{"formula": "α-cristobalite SiO2(101) slab with 4.9 single Si–OH groups per square nanometer of surface", "case": "reaction Zn-O-H* + SiH(NMe2)3 → Zn-O-SiH(NMe2)2* + HNMe2 (next cycle's ligand exchange; following O-H* + ZnMe2 → O-ZnMe* + CH4 and then O-ZnMe* + H2O → O-Zn(OH)* + CH4; the grafted Zn is bonded to one O and one OH of the surface), A_cell = 1.63 nm²", "xc": "r2SCAN+rVV10", "remark": "the reference surface relaxed to a lower form; charges from the smooth valence density", "Bader charge of the reacting O atom at the transition state [e]": -1.31, "Bader charge of the reacting H atom at the transition state [e]": 0.52, "Bader charge of the reacting Si atom at the transition state [e]": 2.93, "Bader charge of the reacting N atom at the transition state [e]": -1.41}
{"formula": "free-standing (112) slab of tetragonal (P42/nmc) HfO2 with 8 cation layers", "case": "Miller indices referred to a 3.6 × 3.6 × 5.2 Å cell, 3 HCl adsorbed per 36 Å² surface cell on each side", "xc": "r2SCAN+rVV10", "remark": "not checked against measurements; it may have no barrier to the lower form; sensitive to the arrangement of H; only metastable", "mean bond length in cation layer 1 (counted from the face with the higher vacuum level) [Å]": 2.241, "mean bond length in cation layer 2 (counted from the face with the higher vacuum level) [Å]": 2.120, "mean bond length in cation layer 3 (counted from the face with the higher vacuum level) [Å]": 2.182, "mean bond length in cation layer 4 (counted from the face with the higher vacuum level) [Å]": 2.120, "mean bond length in cation layer 5 (counted from the face with the higher vacuum level) [Å]": 2.154, "mean bond length in cation layer 6 (counted from the face with the higher vacuum level) [Å]": 2.104}
{"formula": "atomic C on the Ni-terminated δ-Ni2Si(100) surface", "case": "a, b, c labelled so that b < a < c, 1.9 C atoms per square nanometre, lowest-energy site", "xc": "RPBE on rescaled rev-vdW-DF2 geometries", "remark": "the same calculation in rev-vdW-DF2 missed its lab check on pure metals; the clean slab may be magnetic", "adsorption energy (C taken from gaseous CH4 minus 2 H2, negative if exothermic) [eV]": 2.80}
{"formula": "aluminum", "sg": "Fm-3m", "case": "random substitution of aluminum by magnesium, concentration of 25.0 per 100 host sites", "xc": "DFT-PBEsol", "shortest distance from Mg to the nearest Mg [Å]": 2.88, "shortest distance from Mg to the nearest Al [Å]": 2.84, "shortest distance from Al to the nearest Al [Å]": 2.78}
{"formula": "wurtzite aluminum nitride", "sg": "P63mc", "case": "titanium–lithium complex (TiAl–LiAl), charge +1, spin 1, about C1 symmetry, nucleus: Al with 4 N at 1.87 to 1.90 Å, 3.18 Å from the atom with the most spin", "xc": "DFT-HSE06", "remark": "the ground state is unsure", "quadrupole coupling eQVzz/h of ²⁷Al [MHz]": 4.50, "field-gradient asymmetry η": 0.25, "net spin on the atom (in its Voronoi cell) [electrons]": -0.001, "net s spin on the atom (in its PAW sphere) [electrons]": -0.003, "net p spin on the atom (in its PAW sphere) [electrons]": -0.005, "net d spin on the atom (in its PAW sphere) [electrons]": 0.004}
{"formula": "the reaction CH3OH* → CH2OH* + H* on Mo(321) precovered with 3.0 (CH3)3CN per nm²", "case": "1.67 nm² cell", "xc": "RPBE//rev-vdW-DF2", "remark": "the layer has a lower arrangement that the search missed; the layer rearranges into a higher form than its reference, and a lower one may exist; the search may have missed a lower arrangement of the layer", "activation barrier from the adsorbed reactant [eV]": 1.33, "reverse activation barrier from the separately adsorbed products [eV]": 1.94}
{"formula": "amorphous Al2O3 between Mo(110) electrodes with 6.2 more O per nm²", "case": "Al atom (bonded to 3 O at 1.72 to 1.77 Å and 1 C at 1.89 Å; bonded to the added C; 2.8 Å into the amorphous Al2O3 from the electrode's outer plane) at C on O's site (0.9 Å outside the electrode's outer plane) in a stack", "xc": "LAK ΔSCF on r2SCAN geometries", "remark": "atoms' shifts narrowly missed their lab check; one small model of the interface; the stack has a lower, rebuilt form; includes a wider rearrangement of the stack; atoms move off their sites; the shift's zero is unsure by a few tenths of an eV; the frozen core made Al's shifts 12% off in test molecules", "core-level Al 2p binding-energy shift (relative to the mean line 3 to 5.5 Å from the metal in the amorphous Al2O3 without the defect) [eV]": -1.87}
{"formula": "Ir(acac)3(ads) → Ir(CH3C(O)CC(CH3)O)(acac)2(ads) + H(ads) on B-precovered Ir(211) (2.2 B/nm²)", "case": "1.82 nm² cell, acac: acetylacetonate", "xc": "optB88-vdW//rev-vdW-DF2", "remark": "the same calculation in rev-vdW-DF2 missed its lab check on clean surfaces' barriers; the clean surface was searched harder than the layer", "energy of the transition state less that on the clean surface, both relative to the gas [eV]": 0.61}
{"formula": "saddle point for the gas-phase GaHF2 + H2 → GaH2F + HF protonolysis reaction", "case": "via the spin-singlet route", "xc": "ωB97X-D3(BJ)", "H-F distance (forming bond) [Å]": 1.18, "H-F Mayer bond order (forming bond)": 0.40}
{"formula": "Al(N(CH3)2)3* → Al(N(CH3)2)2* + N(CH3)2* on the mixed Al/Ni-terminated (110) surface of NiAl with 6.1 Cl/nm² preadsorbed", "case": "slab cell with a surface area of 1.64 nm²", "xc": "RPBE//rev-vdW-DF2", "remark": "the layer rearranges into a higher form than its reference, and a lower one may exist; the search may have missed a lower arrangement of the layer", "energy of the transition state relative to the gas-phase reactant [eV]": 1.00, "energy of the transition state less that on the clean surface, both relative to the gas [eV]": 1.11}
{"formula": "amorphous indium gallium zinc oxide with an atomic ratio of In:Ga:Zn = 2:3:1", "case": "In atom (with a share of the trapped electrons; neighbours O at 2.12, 2.18, 2.25 and 2.54 Å; nearest metal Zn at 3.33 Å; 2.82 Å from the defect) at interstitial H (charge -1; as a hydroxyl; nearest metals Ga at 2.3 Å, In at 2.7 Å, In at 2.8 Å, In at 3.1 Å and Ga at 3.2 Å)", "xc": "LAK ΔSCF on r2SCAN geometries", "remark": "not checked against measurements; a learned potential made the glass; it may ionize in a larger cell; metals trap two of the electrons, and in HSE06 such forms are almost never as stable as charge +1; without the cell's charged background, about 0.2 eV higher per unit of positive charge", "core-level In 3d binding-energy shift (relative to its element's mean in the defect-free film) [eV]": -1.37}
{"formula": "zinc-blende GaAs", "sg": "F-43m", "case": "Se on As's site next to a vacancy of As, net spin 0 μB at charge 0 and 1 μB at charge -1", "xc": "HISS", "remark": "one charge is never the lowest (negative U); the same atoms are lower as another defect; it has rearranged away from the named sites; such values missed their lab check", "relaxation energy (charge 0, from the geometry of charge -1) [eV]": 0.61, "relaxation energy (charge -1, from the geometry of charge 0) [eV]": 0.94}